## CaAg4Al8Si (P4mm)
DFT (r2SCAN) results
shear modulus: 35.8 GPa
Young's modulus: 94.3 GPa
Poisson ratio: 0.32
density: 4.50 g/cm³
hydrostatic bulk modulus: 86.3 GPa
universal anisotropy index: 0.38

## Tm2Au (Pnma)
DFT (r2SCAN) results
shear modulus: 29.3 GPa
Young's modulus: 77.7 GPa
Poisson ratio: 0.33
density: 12 g/cm³
hydrostatic bulk modulus: 74.6 GPa
universal anisotropy index: 0.67

## Ca<sub>8</sub>Ag<sub>2</sub>Au (C2/m)
DFT (r2SCAN) results
shear modulus: 8.0 GPa
Young's modulus: 21.6 GPa
Poisson ratio: 0.35
density: 3.23 g/cm³
hydrostatic bulk modulus: 23.6 GPa
universal anisotropy index: 4.1

## BaGa<sub>2</sub>GeS<sub>6</sub> (P1)
DFT (r2SCAN) results
shear modulus: 18.4 GPa
Young's modulus: 47.0 GPa
Poisson ratio: 0.28
density: 3.80 g/cm³
hydrostatic bulk modulus: 35.0 GPa
universal anisotropy index: 1.5
measured: BaGa2GeS6 (trigonal, R3): density = 3.902 g/cm³ (calculated from lattice parameters, X-ray)

## TaNbPd2 (P4/mmm)
DFT (r2SCAN) results
shear modulus: 72.7 GPa
Young's modulus: 196 GPa
Poisson ratio: 0.35
density: 12.6 g/cm³
hydrostatic bulk modulus: 213 GPa
universal anisotropy index: 4.6

## ZnNiPdF6 (P-31c)
r2SCAN+U results
shear modulus: 35.0 GPa
Young's modulus: 94.2 GPa
Poisson ratio: 0.35
density: 5.26 g/cm³
hydrostatic bulk modulus: 98.6 GPa
universal anisotropy index: 0.98

## SrAgGa2Si (Imm2)
DFT (r2SCAN) results
shear modulus: 39.8 GPa
Young's modulus: 99.5 GPa
Poisson ratio: 0.25
density: 5.88 g/cm³
hydrostatic bulk modulus: 66.1 GPa
universal anisotropy index: 0.10

## NiIrSi2 (Pmc21)
DFT (r2SCAN) results
shear modulus: 91.9 GPa
Young's modulus: 239 GPa
Poisson ratio: 0.30
density: 9.71 g/cm³
hydrostatic bulk modulus: 198 GPa
universal anisotropy index: 2.1

## Co<sub>2</sub>ZnSi (P4/mmm)
DFT (r2SCAN) results
shear modulus: 107 GPa
Young's modulus: 273 GPa
Poisson ratio: 0.27
density: 8.05 g/cm³
hydrostatic bulk modulus: 194 GPa
universal anisotropy index: 0.59

## Bi<sub>4</sub>Cu<sub>3</sub>V<sub>2</sub>O<sub>14</sub> (P-1)
DFT (r2SCAN) results
shear modulus: 31.7 GPa
Young's modulus: 80.9 GPa
Poisson ratio: 0.27
density: 7.27 g/cm³
hydrostatic bulk modulus: 50.4 GPa
universal anisotropy index: 2.6

## Sr<sub>2</sub>Zn<sub>3</sub>Al<sub>5</sub> (P-4m2)
DFT (r2SCAN) results
shear modulus: 36.3 GPa
Young's modulus: 90.3 GPa
Poisson ratio: 0.24
density: 4.00 g/cm³
hydrostatic bulk modulus: 58.9 GPa
universal anisotropy index: 0.41

## MnFeB<sub>2</sub> (Pmc2<sub>1</sub>)
DFT (r2SCAN) results
shear modulus: 176 GPa
Young's modulus: 404 GPa
Poisson ratio: 0.15
density: 6.61 g/cm³
hydrostatic bulk modulus: 189 GPa
universal anisotropy index: 0.14

## Cu2(SO4)3 (R-3)
DFT (r2SCAN) results
shear modulus: 37.2 GPa
Young's modulus: 91.9 GPa
Poisson ratio: 0.23
density: 3.34 g/cm³
hydrostatic bulk modulus: 57.4 GPa
universal anisotropy index: 0.26

## Zr<sub>4</sub>ZnGaN<sub>2</sub> (P-6m2)
DFT (r2SCAN) results
shear modulus: 90.3 GPa
Young's modulus: 225 GPa
Poisson ratio: 0.24
density: 6.77 g/cm³
hydrostatic bulk modulus: 146 GPa
universal anisotropy index: 0.09

## NiIr<sub>3</sub> (Pmmm)
DFT (r2SCAN) results
shear modulus: 183 GPa
Young's modulus: 463 GPa
Poisson ratio: 0.27
density: 19.7 g/cm³
hydrostatic bulk modulus: 330 GPa
universal anisotropy index: 0.38

## CuNpSe<sub>2</sub> (P2<sub>1</sub>/c)
DFT (r2SCAN) results
shear modulus: 35.2 GPa
Young's modulus: 89.6 GPa
Poisson ratio: 0.27
density: 8.55 g/cm³
hydrostatic bulk modulus: 64.8 GPa
universal anisotropy index: 0.31

## Ba<sub>2</sub>Ca(BO<sub>3</sub>)<sub>2</sub> (C2/m)
DFT (r2SCAN) results
shear modulus: 37.9 GPa
Young's modulus: 99.2 GPa
Poisson ratio: 0.31
density: 4.72 g/cm³
hydrostatic bulk modulus: 79.2 GPa
universal anisotropy index: 1.9

## Nb<sub>6</sub>Ni<sub>16</sub>Si<sub>7</sub> G phase
DFT (r2SCAN) results
shear modulus: 121 GPa
Young's modulus: 311 GPa
Poisson ratio: 0.28
density: 8.07 g/cm³
hydrostatic bulk modulus: 237 GPa
universal anisotropy index: 0.00

## SrCaAl<sub>2</sub>Si<sub>2</sub> (P-3m1)
DFT (r2SCAN) results
shear modulus: 42.9 GPa
Young's modulus: 103 GPa
Poisson ratio: 0.20
density: 2.78 g/cm³
hydrostatic bulk modulus: 53.3 GPa
universal anisotropy index: 0.42

## RuTaO4 (I41md)
DFT (r2SCAN) results
shear modulus: 99.5 GPa
Young's modulus: 264 GPa
Poisson ratio: 0.33
density: 8.54 g/cm³
hydrostatic bulk modulus: 251 GPa
universal anisotropy index: 2.4

## C<sub>12</sub>H<sub>15</sub>N<sub>3</sub>O (P-1)
r2SCAN+rVV10 results
shear modulus: 5.7 GPa
Young's modulus: 14.9 GPa
Poisson ratio: 0.30
density: 1.36 g/cm³
hydrostatic bulk modulus: 11.9 GPa
universal anisotropy index: 1.7

## La2Pd4Al3Sn (P-4m2)
DFT (r2SCAN) results
shear modulus: 23.1 GPa
Young's modulus: 64.7 GPa
Poisson ratio: 0.40
density: 7.34 g/cm³
hydrostatic bulk modulus: 104 GPa
universal anisotropy index: 1.1

## Sr4V4O11 (Pm)
r2SCAN+U results
shear modulus: 79.1 GPa
Young's modulus: 200 GPa
Poisson ratio: 0.27
density: 5.13 g/cm³
hydrostatic bulk modulus: 141 GPa
universal anisotropy index: 0.21

## Cu<sub>2</sub>FeAsO<sub>6</sub> (P1)
r2SCAN+U results
shear modulus: 67.0 GPa
Young's modulus: 179 GPa
Poisson ratio: 0.33
density: 5.97 g/cm³
hydrostatic bulk modulus: 171 GPa
universal anisotropy index: 0.82